First-principles data

Formula & Symmetry & Method & Formation energy from the elements [eV/atom] \\
\hline
europium(II) metasilicate & Cmc21 & r2SCAN & -3.14 \\
Ca5CdSi2 & I4/mcm & r2SCAN & -0.47 \\